Computed values

r²SCAN run on Cd3ZnTe4 in Cm, -1.5% biaxial strain in the (001) plane finished: CBM effective mass = 0.10 m_e
r²SCAN run on Cu2O6SnW in R-3 finished: CBM effective mass = 0.94 m_e
GGA-PBE run on tetragonal MgO6Sr2W, -1.2% biaxial strain parallel to (001) finished: CBM effective mass = 1.26 m_e
GGA-PBEsol run on AlNi2SbTi2 in R3m, -0.8% biaxial strain parallel to (0001) finished: CBM effective mass = 0.82 m_e